{"formula": "hafnium silicate", "sg": "No. 141", "case": "interstitial Cu atom", "xc": "r²SCAN", "remark": "this charge state isn't settled", "Bader charge on Cu for defect charge state q = -3 [e]": 0.00, "Bader charge on Cu for defect charge state q = -4 [e]": 0.03, "Bader charge on Cu for defect charge state q = -5 [e]": 0.02}
{"formula": "α-cristobalite SiO2(101) with 4.9 single silanols per nm²", "case": "reaction O-P(NMe2)2* + H2O → O-P(NMe2)(OH)* + HNMe2 (co-reactant's ligand exchange; following O-H* + P(NMe2)3 → O-P(NMe2)2* + HNMe2; the grafted P is bonded to one O of the surface), 1.63 nm² cell", "xc": "HSE06-D3(BJ)//r2SCAN+rVV10 with a ωB97M-V cluster correction", "remark": "not checked against measurements", "energy of adsorption of the unreacted species (exothermic taken as negative) [eV]": -0.77, "overall reaction energy ΔE (isolated reactants → isolated products) [eV]": -0.04, "E(adsorbed products before desorption) − E(separated reactants) [eV]": -0.73, "volatile by-product desorption energy [eV]": 0.69}
{"formula": "a-In–Ga–Zn–O with cation ratio In:Ga:Zn = 1:4:1", "case": "Zn atom (bonded to 4 O; 3.31 Å from the defect) at interstitial H (charge -1; as H on metal; nearest metals Ga at 1.6 Å, Zn at 2.7 Å, Ga at 3.1 Å, Ga at 3.2 Å and Zn at 3.3 Å)", "xc": "r²SCAN", "remark": "such values missed their lab check; a learned potential made the glass; usually not the lowest form at this charge", "C_Q(⁶⁷Zn) [MHz]": 12.8, "asymmetry parameter of the nuclear quadrupole interaction": 0.54}
{"formula": "reaction Al(C2H5)(CH3O)* → Al(C2H5)* + CH3O* on Al-terminated D0₂₃-ZrAl3(110)", "xc": "r2SCAN+rVV10//rev-vdW-DF2", "remark": "this method puts whole depositions too far uphill", "ΔE_rxn (species adsorbed separately) [eV]": 0.05}
{"formula": "SiH2I on Ni/Si-terminated NiSi(111) at an initial Ni adatom coverage of 7.8 × 10¹⁴ cm⁻²", "case": "lateral cell area: 1.16 nm²", "xc": "r2SCAN+rVV10//rev-vdW-DF2", "remark": "the same calculation in rev-vdW-DF2 missed its lab check on clean surfaces; a bond is so stretched that an adsorbate may be little more than its pieces", "formation energy referenced to gas-phase SiH4, HI and H2 [eV]": -3.59, "adsorption energy relative to that on the clean surface (positive = destabilized) [eV]": -1.64}
{"formula": "amorphous In-Ga oxide (In:Ga = 3:1)", "case": "In atom (bonded to 5 O; 3.45 Å from the defect) (the higher in coupling of 2 such) at an O vacancy with one H 3.7 Å away (charge -1; as H on metal; the missing O was bonded to 2 In and 1 Ga; the metals nearest to the vacant site are In at 2.0 Å, In at 2.0 Å, In at 3.4 Å, In at 3.4 Å and In at 3.5 Å)", "xc": "r²SCAN", "remark": "such values missed their lab check, which had only other elements; a learned potential made the glass; metals trap two of the electrons, and in HSE06 such forms are almost never as stable as charge +1", "¹¹⁵In quadrupolar coupling constant C_Q [MHz]": 278, "asymmetry parameter of the nuclear quadrupole interaction": 0.35}
{"formula": "ruthenium monosilicide", "sg": "No. 221", "case": "sheared along [1-11] on (110), cell otherwise free to relax", "xc": "r²SCAN", "remark": "past the first instability in r2SCAN", "length of the most stretched Ru–Si bond at 14% shear strain [Å]": 2.720, "length of the most stretched Ru–Si bond at 17.5% shear strain [Å]": 2.775, "length of the most stretched Ru–Si bond at 19.8% shear strain [Å]": 2.812, "length of the most stretched Ru–Si bond at 21% shear strain [Å]": 2.832, "length of the most stretched Ru–Si bond at 22.8% shear strain [Å]": 2.860, "length of the most stretched Ru–Si bond at 24.5% shear strain [Å]": 2.886}
{"formula": "Ti3AlC(001)/amorphous HfO2/Ti3AlC(001)", "case": "Ti atom (bonded to 1 C at 2.15 Å, 2 O at 2.22 to 2.28 Å and 2 Al at 2.93 to 3.14 Å; bonded to the added O; in the electrode's outer plane) at interstitial O (1.2 Å outside the electrode's outer plane) in a stack", "xc": "LAK ΔSCF on r2SCAN geometries", "remark": "atoms' shifts narrowly missed their lab check; one small model of the interface; includes a wider rearrangement of the stack; the stack's own moments are left out", "Ti 2p core-level shift relative to the same atom in the defect-free structure [eV]": 0.31}
{"formula": "the gas-phase protolysis RuOF4 + CH3OH → RuO(CH3O)F3 + HF", "xc": "PW6B95-D3(BJ)//ωB97X-D3(BJ)", "remark": "the same calculation in ωB97M-V missed its lab check on activation energies", "activation enthalpy at 298 K relative to the separated reactants on the singlet surface [kJ mol⁻¹]": -7.1}
{"formula": "cubic cadmium telluride", "case": "Rh at the Cd position", "xc": "HSE", "lowest stable net charge [e]": -1}
{"formula": "reaction Ni(CO)* → Ni* + CO* on Si-terminated NiSi2(111) precovered with 15.6 Ni per nm²", "case": "lateral cell area: 1.15 nm²", "xc": "harmonic transition-state theory on optB88-vdW//rev-vdW-DF2", "remark": "the same calculation in rev-vdW-DF2 missed its lab check on clean surfaces' barriers", "log10(k_f/s⁻¹) at 200 °C": 2.2, "log10(k_f/s⁻¹) at 300 °C": 3.9, "log10(k_f/s⁻¹) at 400 °C": 5.1, "log10 of the site-normalized backward rate constant in s⁻¹ at unit coverages, 300 °C": 6.5}
{"formula": "gaseous Ga(AsH3)", "case": "name: (arsine)gallium", "xc": "binary-encounter-Bethe (BEB) theory on G0W0 levels//ωB97X-D3(BJ)", "remark": "not checked against measurements", "total cross section for ionization by electron impact at 50 eV [Å²]": 10.3, "total cross section for ionization by electron impact at 70 eV [Å²]": 10.1, "total cross section for ionization by electron impact at 100 eV [Å²]": 9.20, "total cross section for ionization by electron impact at 200 eV [Å²]": 6.87, "total cross section for ionization by electron impact at 500 eV [Å²]": 4.02, "total cross section for ionization by electron impact at 1000 eV [Å²]": 2.49}
{"formula": "cubic gallium arsenide", "case": "N at the As position adjacent to a Ga antisite on the As site, charge -1, spin 1/2, about C1 symmetry, nucleus: Ga with 3 As at 2.44 to 2.48 Å and 1 Ga at 2.50 Å, 2.5 Å from the atom with the most spin", "xc": "DD-PBE0 on HSE06 geometries", "remark": "the isotropic part lacks core polarization", "isotropic hf interaction constant a of ⁶⁹Ga [MHz]": 410, "dipolar hyperfine coupling T(⁶⁹Ga) (A∥ = A_iso + 2T) [MHz]": 50.0}
{"formula": "M-phase (P21/c) Hf0.5Zr0.5O2 (111) film with 6 layers of metal ions and vacuum on both sides", "case": "Hf and Zr in alternate planes, bare, doped with 1 Ge for Hf per 49 Å² cell, dopants in the outermost cation layer", "xc": "LDA on r2SCAN+rVV10 geometries", "remark": "not checked against measurements; includes a lasting rearrangement of the host", "Ge solution energy with rutile GeO2 as reactant and monoclinic HfO2 as product [eV per Ge]": 0.181, "doping-induced change in the vacuum level difference (dopant-side surface minus opposite surface) [eV]": 0.37}
{"formula": "clean m-HfO2(001)", "case": "F atom (bonded to Hf of the surface) of reacted F2 (split into 2 × F (on Hf)), adsorbate coverage of 0.95 per nm²", "xc": "PBEsol ΔSCF on r2SCAN+rVV10 geometries", "remark": "its lab check passed, but had no case like this; the surface is metastable, as it has a lower form; other products may be lower", "F 1s binding energy (referenced to the vacuum level of the adsorbate-free surface, calibrated to one measured line) [eV]": 689.92}
{"formula": "4H-SiC", "sg": "P63mc", "case": "Cl on C's site next to Ti on Si's site, 4H polytype, charge +2, spin 1/2, on the quasi-cubic site of C and the quasi-cubic site of Si, about Cs symmetry, nucleus: C with 4 Si at 1.86 to 1.89 Å, 4.02 Å from the atom with the most spin, mean of 2 alike", "xc": "HSE", "isotropic HFCC for ¹³C [MHz]": 12.8, "¹³C anisotropic hyperfine parameter b (A∥ = a + 2b) [MHz]": 1.01, "Voronoi spin population of the atom [electrons]": 0.010, "atomic s spin population ρ_s (PAW sphere) [electrons]": 0.002, "p-orbital spin population in the atom's PAW sphere [electrons]": 0.004}